Computed values

| Crystal | Case | Theory | Remark | Result |
|---|---|---|---|---|
| amorphous In-Ga-Zn oxide (In:Ga:Zn = 1:3:6) | O atom (bonded to 4 Zn; 2.73 Å from the defect) at an O vacancy (charge +2; the missing O was bonded to 1 Ga and 3 Zn; nearest metals Zn at 1.7 Å, Ga at 2.3 Å, Ga at 2.6 Å, Zn at 2.8 Å and Zn at 2.8 Å) | r2SCAN | not checked against measurements; a learned potential made the glass; includes a lasting rearrangement of the glass; without the cell's charged background, about 0.2 eV higher per unit of positive charge; with the core hole its sign may differ | initial-state O 1s binding energy relative to the average for oxygen in the defect-free film -0.25 eV; defect-induced initial-state shift in the O 1s binding energy of the same atom -0.17 eV |
| non-crystalline Ga-Zn oxide of metal composition Ga:Zn = 1:5 | O atom (bonded to 4 Zn; 3.38 Å from the defect) at an O vacancy holding one H (charge +1; as H on metal; the missing O was bonded to 5 Zn; nearest metals Zn at 2.1 Å, Zn at 2.1 Å, Zn at 2.4 Å, Zn at 2.4 Å and Zn at 2.8 Å) | r2SCAN | not checked against measurements; a learned potential made the glass; without the cell's charged background, about 0.2 eV higher per unit of positive charge; with the core hole its sign may differ | initial-state O 1s binding energy relative to the average for oxygen in the defect-free film 0.45 eV; defect-induced initial-state shift in the O 1s binding energy of the same atom 0.10 eV |
| amorphous In-Ga-Zn oxide (In:Ga:Zn = 4:1:1) | O atom (bonded to 2 In and 1 Ga; 3.77 Å from the defect) at interstitial H (charge -1; as a hydroxyl; nearest metals In at 2.6 Å, In at 2.7 Å, In at 2.7 Å, In at 3.0 Å and In at 3.1 Å) | r2SCAN | not checked against measurements; a learned potential made the glass; it may ionize in a larger cell; metals trap two of the electrons, and in HSE06 such forms are almost never as stable as charge +1; without the cell's charged background, about 0.2 eV higher per unit of positive charge; with the core hole its sign may differ | initial-state O 1s binding energy relative to the average for oxygen in the defect-free film 0.20 eV; defect-induced initial-state shift in the O 1s binding energy of the same atom -0.12 eV |
| low-density a-InGaZnO$_4$ model with ρ = 5.24 g·cm⁻³ | O vacancy (charge +2) | r2SCAN | not checked against measurements; a learned potential made the glass; without the cell's charged background, about 0.2 eV higher per unit of positive charge; with the core hole its sign may differ; some sites aren't minima in HSE06; most sites include a lasting rearrangement of the glass | defect-induced change in the average initial-state 1s binding energy of the same oxygen atoms within 4 Å of the defect (mean across 35 sites) 0.20 eV; initial-state O 1s core-electron binding energy shift (ΔCEBE) from the same atoms in the defect-free host, averaged over O within 4 Å of the defect, minimum of 35 sites sampled -0.33 eV; initial-state O 1s BE shift (avg. over O within 4 Å of the defect vs. same atoms without it, max. of 35 sites) 0.58 eV |
| amorphous In-Ga-Zn oxide (In:Ga:Zn = 2:3:1) | O atom (bonded to 1 In and 2 Ga; 2.96 Å from the defect) at an O vacancy with one H 2.1 Å away (charge -1; as H on metal; the missing O was bonded to 1 In and 2 Ga; the metals nearest to the vacant site are Ga at 1.6 Å, Ga at 1.6 Å, In at 2.3 Å, Ga at 3.5 Å and Ga at 3.8 Å) | r2SCAN | not checked against measurements; a learned potential made the glass; metals trap two of the electrons, and in HSE06 such forms are almost never as stable as charge +1; without the cell's charged background, about 0.2 eV higher per unit of positive charge; with the core hole its sign may differ | initial-state O 1s binding energy relative to the average for oxygen in the defect-free film -0.51 eV; defect-induced initial-state shift in the O 1s binding energy of the same atom 0.27 eV |
| non-crystalline Ga-Zn oxide of metal composition Ga:Zn = 2:1 | O atom (bonded to 2 Ga and 1 Zn; 2.64 Å from the defect) at an O vacancy (charge +2; the missing O was bonded to 3 Ga and 1 Zn; nearest metals Ga at 2.4 Å, Ga at 2.4 Å, Ga at 2.5 Å, Zn at 2.7 Å and Zn at 3.0 Å) | r2SCAN | not checked against measurements; a learned potential made the glass; includes a lasting rearrangement of the glass; without the cell's charged background, about 0.2 eV higher per unit of positive charge; with the core hole its sign may differ | initial-state O 1s binding energy relative to the average for oxygen in the defect-free film 0.24 eV; defect-induced initial-state shift in the O 1s binding energy of the same atom 0.19 eV |
| amorphous In-Ga-Zn oxide (In:Ga:Zn = 1:4:1) | O atom (bonded to 1 In, 1 Ga and 2 Zn; 2.65 Å from the defect) at an O vacancy with one H 2.0 Å away (charge -1; as H on metal; the missing O was bonded to 1 In and 2 Ga; the metals nearest to the vacant site are Ga at 1.5 Å, In at 1.6 Å, Ga at 2.3 Å, Ga at 3.3 Å and Zn at 3.6 Å) | r2SCAN | not checked against measurements; a learned potential made the glass; metals trap two of the electrons, and in HSE06 such forms are almost never as stable as charge +1; without the cell's charged background, about 0.2 eV higher per unit of positive charge; with the core hole its sign may differ | initial-state O 1s binding energy relative to the average for oxygen in the defect-free film -0.20 eV; defect-induced initial-state shift in the O 1s binding energy of the same atom -0.28 eV |
| amorphous 3:1:1 indium-gallium-zinc oxide | O atom (bonded to 2 In and 1 Zn; 3.13 Å from the defect) at interstitial H (charge -1; as H on metal; nearest metals In at 1.9 Å, In at 1.9 Å, Ga at 3.2 Å, Ga at 3.3 Å and Ga at 3.3 Å) | r2SCAN | not checked against measurements; a learned potential made the glass; usually not the lowest form at this charge; without the cell's charged background, about 0.2 eV higher per unit of positive charge; with the core hole its sign may differ | initial-state O 1s binding energy relative to the average for oxygen in the defect-free film -0.45 eV; defect-induced initial-state shift in the O 1s binding energy of the same atom -0.11 eV |
| amorphous In-Ga-Zn oxide (In:Ga:Zn = 3:2:1) | O atom (bonded to 2 Ga and 1 Zn; 3.41 Å from the defect) at an O vacancy holding two H (charge +2; as one H on metal and a hydroxyl; the missing O was bonded to 2 In, 1 Ga and 1 Zn; nearest metals Zn at 1.8 Å, Ga at 1.9 Å, In at 2.8 Å, In at 2.8 Å and In at 3.2 Å) | r2SCAN | not checked against measurements; a learned potential made the glass; without the cell's charged background, about 0.2 eV higher per unit of positive charge; with the core hole its sign may differ | initial-state O 1s binding energy relative to the average for oxygen in the defect-free film 0.60 eV; defect-induced initial-state shift in the O 1s binding energy of the same atom 0.05 eV |
| non-crystalline In-Ga oxide of metal composition In:Ga = 1:2 | O atom (bonded to 3 In and 1 Ga; 2.27 Å from the defect) at an O vacancy holding one H (charge -1; as H on metal; the missing O was bonded to 3 In and 1 Ga; nearest metals Ga at 1.8 Å, In at 2.2 Å, In at 2.4 Å, In at 2.7 Å and Ga at 2.8 Å) | r2SCAN | not checked against measurements; a learned potential made the glass; metals trap two of the electrons, and in HSE06 such forms are almost never as stable as charge +1; includes a lasting rearrangement of the glass; without the cell's charged background, about 0.2 eV higher per unit of positive charge; with the core hole its sign may differ | initial-state O 1s binding energy relative to the average for oxygen in the defect-free film 0.29 eV; defect-induced initial-state shift in the O 1s binding energy of the same atom 0.17 eV |
| amorphous 1:3:2 indium-gallium-zinc oxide | O atom (bonded to 1 Ga and 4 Zn; to 4 Zn without the defect; 2.89 Å from the defect) at interstitial H (charge -1; as H on metal; nearest metals In at 1.9 Å, Ga at 1.9 Å, Zn at 2.0 Å, Ga at 3.1 Å and Ga at 3.3 Å) | r2SCAN | not checked against measurements; a learned potential made the glass; usually not the lowest form at this charge; without the cell's charged background, about 0.2 eV higher per unit of positive charge; with the core hole its sign may differ | initial-state O 1s binding energy relative to the average for oxygen in the defect-free film -0.53 eV; defect-induced initial-state shift in the O 1s binding energy of the same atom 0.14 eV |
| non-crystalline In-Zn oxide of metal composition In:Zn = 2:1 | O atom (bonded to 3 In and 1 Zn; 2.25 Å from the defect) at interstitial H (charge -1; as H on metal; nearest metals In at 1.7 Å, Zn at 1.8 Å, In at 2.1 Å, In at 3.3 Å and In at 3.4 Å) | r2SCAN | not checked against measurements; a learned potential made the glass; usually not the lowest form at this charge; without the cell's charged background, about 0.2 eV higher per unit of positive charge; with the core hole its sign may differ | initial-state O 1s binding energy relative to the average for oxygen in the defect-free film -0.27 eV; defect-induced initial-state shift in the O 1s binding energy of the same atom -0.24 eV |